Computed values

Within r2SCAN on r2SCAN+rVV10 geometries, a surface Cu atom (bonded to 9 Cu, and to Al of the adsorbate; 0.1 Å below the adsorbate-free surface's top heavy atom) beside intact adsorbed Al(OMe)3 on clean Cu(111) (at a coverage of 1.14/nm²) is found to have a Bader charge of Cu (ground state) of -0.47 e and a Bader charge of Cu (with the core hole, counting its charge) of -0.03 e.
Cu on Al's site in Mo3Al (Pm-3n) was studied in DFT (r2SCAN), where its Bader charge of Cu equals -0.49 e, its magnetic moment of Cu equals 0 μB, its relaxation volume equals -2.2 Å³ and its shortest Cu-Mo distance equals 2.74 Å.
Cl on O's site next to Cl on O's site in Cu2O (Pn-3m) (charge 0) was studied in DFT (r2SCAN), where its Bader charge of Cu (one atom 1.3 Å from the defect's centre) equals 0.40 e, its Bader charge of Cu (mean over 2 atoms 1.8 Å from the defect's centre) equals 0.45 e, its Bader charge of Cu (mean over 2 atoms 3.0 Å from the defect's centre, the lower in value of 2 sorts there) equals 0.28 e, its Bader charge of Cu (one atom 3.0 Å from the defect's centre, the higher in value of 2 sorts there) equals 0.58 e, its Bader charge of O (one atom 3.1 Å from the defect's centre) equals -1.10 e and its Bader charge of Cu (one atom 3.3 Å from the defect's centre) equals 0.29 e.
Cu_i at the I2 fault lying in the (0001) plane in cadmium selenide (P63mc, No. 186) (net charge +1 e) was studied in r2SCAN (VASP), where its Bader charge of Cu (on the lowest site in the fault) equals 0.3 e, its shortest Cu-Se distance (on the lowest site in the fault) equals 2.446 Å, its Bader charge of Cu (far from the fault) equals 0.3 e and its shortest Cu-Se distance (far from the fault) equals 2.445 Å.
Vacancy-assisted Cu migration in zirconium disilicide (Cmcm, No. 63) (replacing Zr, paired with a vacancy on the Zr sublattice, axis lengths c < a < b) was studied in DFT (r2SCAN), where its Bader charge of Cu (at the transition state) equals -0.36 e, its magnetic moment of Cu (at the transition state) equals 0 μB, its relaxation volume (at the transition state) equals 1.7 Å³, its shortest Cu-Si distance (at the transition state) equals 2.25 Å and its shortest Cu-Zr distance (at the transition state) equals 2.78 Å.